MgCa₂S₃ (10-10) surface (P-3m1), 10.1 Å slab by PBEsol+D3(BJ) (remark: doubtful: it includes the strain energy of another functional's geometry) => specific surface energy 1.46 J m⁻²